{"formula": "monoclinic Ge2Sb2Te5", "sg": "Cm, No. 8", "xc": "PBE", "average of the 6 shortest interatomic distances from the Sb site [angstrom]": 3.097}